DFT results

r2SCAN meta-GGA run on V2Rh3Ir3 in Amm2 finished: real permittivity ε′ at 633 nm = 8.5, ε″(633 nm) = 61
r2SCAN meta-GGA run on Ta14WIr in Cmmm finished: real permittivity ε′ at 633 nm = -2.9, ε″(633 nm) = 18